Simulation summary

Task: estimate the PBEsol result for neutral interstitial O in orthorhombic Ca₆Pt₅Au in No. 71 (24 atoms per supercell, pure elements as reference).
Answer: formation energy -2.75 eV

Q: What does r2SCAN give for a neutral S vacancy (site 6 of 8) in CdHg3Zn4S8 in P3m1 (48-atom cell, from the pure elements)?
A: The formation energy is 3.79 eV.

Q: What does PET-OMat-S (machine-learned potential) give for a neutral Ca vacancy in cubic Ca₃TlN in No. 221 (40 atoms per supercell, pure elements as reference)?
A: The formation energy is 2.50 eV.

Task: estimate the HSE12 result for a neutral W vacancy in cubic WPdNi₄ in No. 216 (24-atom host supercell).
Answer: electronic density of states near the Fermi level (within about 0.4 eV) 0.483 states/eV per atom